| Compound | Symmetry | Case | Functional | Remark | Net spin moment of the cell [μB] | Largest spin moment on one atom [μB] |
|---|---|---|---|---|---|---|
| MnTi<sub>3</sub>O<sub>8</sub> | P6<sub>3</sub>mc | neutral manganese on the titanium site (MnTi), 24-atom cell | PBE | - | 9 | 2.769 |
| ordered In<sub>1.5</sub>Al<sub>0.5</sub>O<sub>3</sub> | R3 | germanium incorporated on the indium sublattice (GeIn) (site 3 of 3), 16.7% Ge | PBE | doubtful | 0.093 | 0.026 |
| chalcopyrite AlAgS<sub>2</sub> | - | cobalt incorporated on the silver sublattice (CoAg), 1 in 8 | LDA+U | - | 2 | 1.856 |
| ordered Ge<sub>0.25</sub>Si<sub>0.75</sub>O<sub>2</sub> | Cmmm | antimony incorporated on the silicon sublattice (SbSi) (site 1 of 2), 1 in 6 | PBEsol | doubtful | 0.248 | 0.081 |